First-principles data

formula, theory, remark, Cahill-Pohl minimum thermal conductivity at 300 K [W/(m K)], Cahill-Pohl minimum thermal conductivity at high temperature [W/(m K)], longitudinal speed of sound [km/s], transverse speed of sound [km/s]
amorphous Hf55Ti30Y15 oxide, r2SCAN+rVV10, a learned potential made the glass, 0.94, 1.1, 4.91, 2.56
amorphous Si79Ti13Al8 oxide, r2SCAN+rVV10, a learned potential made the glass, 1.0, 1.1, 5.70, 3.35
Ge0.22Sb0.1Te0.29Se0.39 glass, r2SCAN+rVV10, a learned potential made the glass; its conductivities tend to be high, 0.24, 0.25, 2.19, 1.16
amorphous Ga61In15Zn13Si11 oxide, r2SCAN+rVV10, a learned potential made the glass, 0.98, 1.1, 5.18, 2.71
amorphous Si77Mg23 oxide, r2SCAN+rVV10, a learned potential made the glass, 1.0, 1.2, 5.86, 3.39
amorphous Si40Al31Hf29 oxynitride with 50% N, r2SCAN+rVV10, a learned potential made the glass, 1.2, 1.4, 6.38, 3.49
amorphous Si56La36Ti8 oxide, r2SCAN+rVV10, a learned potential made the glass, 0.86, 0.95, 4.86, 2.57
amorphous Si29Sn29In26Zn16 oxide, r2SCAN+rVV10, a learned potential made the glass, 0.96, 1.1, 5.22, 2.69
Hf0.9La0.1O1.95 glass, r2SCAN+rVV10, a learned potential made the glass, 0.88, 0.97, 4.68, 2.40
Al0.46Zr0.3Si0.15Hf0.09O1.77 glass, r2SCAN+rVV10, a learned potential made the glass, 1.2, 1.4, 6.24, 3.39
Sn0.12Ge0.5Te0.38 glass, r2SCAN+rVV10, a learned potential made the glass; its conductivities tend to be high, 0.36, 0.36, 2.94, 1.64
"Si–C glass (15 at.% Si and 85 at.% C, ρ = 2.106 g/cm³)", r2SCAN+rVV10, a learned potential made the glass, 1.6, 2.4, 10.1, 5.94